P$_{2}$Se$_{2}$O$_{9}$ (Cc, #9), neutral $\mathrm{V_{O}}$, site 4a at 0.49 0.11 0.38, O-rich | r²SCAN | E$_{form}$ 1.83 eV
RbTi$_{2}$Br$_{9}$ (P2/c, #13), $\mathrm{Ta_{Ti}}$ | HSE06 | transition level ε(+/0) measured from the VBM 1.73 eV | donor ionization energy (+/0) 0.96 eV
zinc blende GaP, migration of the nickel interstitial, neutral charge state | HSE06 | activation energy for 3D migration 0.64 eV
antipolar orthorhombic ZrO$_{2}$, $\mathrm{V_{Zr}}$ | r2SCAN with HSE06 band edges (remark: further charges may be stable) | zero-phonon line for electron capture in charge state -1 3.41 eV | lattice reorganization energy λ (e⁻ capture, initial q = -1) 1.36 eV | average phonon energy for electron capture in charge state -1 80 meV | Huang–Rhys factor S (lower bound, electron capture, q = -1) 17.0 | classical NMP barrier (e⁻ capture, initial charge state -1) 0.77 eV | PL peak position for radiative electron capture by the -1 charge state 2.04 eV
Cu$_{3}$Cr$_{8}$SnS$_{16}$ (R3m, #160), (10$\bar{1}$4) surface, outermost layer a half-occupied layer of Cu, subsurface Cr$_{4}$S$_{8}$ | r²SCAN | work function φ 5.38 eV
α-Al$_{2}$O$_{3}$, ($\mathrm{Ca_{Al}}$–$\mathrm{La_{Al}}$) defect complex | PBE0 | acceptor ionization energy (0/-) 1.91 eV
MgO (Fm$\bar{3}$m, #225), ($\mathrm{Li_{Mg}}$–$\mathrm{Ti_{Mg}}$) defect complex | PBE0 | transition level ε(+/0) measured from the VBM 3.91 eV | acceptor ionization energy (0/-) 5.79 eV
cuprite Cu$_{2}$O, migration of the antimony interstitial, 1+ charge state | HSE06 (remark: The lowest form's or the saddle's largest moves, in the smaller cell and then in HSE06, add up to over 0.8 Å, so HSE06's value is less sure; In HSE06, in the smaller cell, the end of a hop relaxed to below the form that HSE06's barrier counts from, so that barrier may be too low by about 0.2 eV) | migration barrier for 3D diffusion 0.38 eV
CdI2-type TiCl$_{2}$ (P$\bar{3}$m1, #164), (11$\bar{2}$2) surface, outermost layer a half-occupied layer of Cl, subsurface Ti, 2 Cl and Ti | r2SCAN+U+rVV10 | outward relaxation of surface Cl atoms relative to the slab center 0.03 Å
Ca3SiO (Imma), (011) surface, ending in half a plane of O over 2 Ca, from the bulk band edges | r²SCAN | EA 2.85 eV
Sr$_{2}$Ge$_{3}$O$_{8}$ (C2/m, #12), $\mathrm{O_{i}}$, in the growth that favours it most | r2SCAN with HSE06 band edges | formation energy in the +2 charge state with the Fermi level at the valence band maximum 0.32 eV | formation energy in the +1 charge state with the Fermi level at the valence band maximum 0.84 eV | formation energy in the 0 charge state with the Fermi level at the valence band maximum 2.00 eV | formation energy in the -1 charge state with the Fermi level at the valence band maximum 5.58 eV | formation energy in the -2 charge state with the Fermi level at the valence band maximum 8.29 eV
thortveitite-type Sc$_{2}$Ge$_{2}$O$_{7}$, (010) surface, outermost layer Sc, subsurface 2 O | r²SCAN | outward relaxation of surface Sc atoms relative to the slab center -0.30 Å